Calculated properties

- Na2Sn4O9 [P-3c1]: DFT (r2SCAN) incompressibility 133 GPa